Calculated properties

| Formula | Space group | Theory | Remark | Calculated bandgap [eV] |
|---|---|---|---|---|
| Ca<sub>3</sub>Nb<sub>2</sub>O<sub>8</sub> | C2/m, No. 12 | DFT-HSE06 | - | 5.7 |
| SmCd2Pb | P4/mmm | r2SCAN+rVV10 | 4f levels left out | 0.0 |
| Nb2VAlB8 | P6/mmm | DFT-r2SCAN | - | 0.0 |
| AlInSe<sub>4</sub>Zn | I-4, No. 82 | evGW0 | - | 3.0 |
| ordered Hg<sub>0.5</sub>Zn<sub>0.5</sub>S | R3m, No. 160 | DD-r2SCANH with spin-orbit coupling | - | 1.6 |
| AlCoFeTi | F-43m, No. 216 | DFT-HSE06 | - | 1.4 |
| Ag<sub>7</sub>Ba<sub>16</sub>LiO<sub>32</sub>Sc<sub>8</sub> | I4/mmm, No. 139 | DFT-HSE06 | - | 3.2 |
| K<sub>2</sub>PbTe<sub>2</sub> | Cmc2<sub>1</sub>, No. 36 | r2SCAN+rVV10 | - | 1.3 |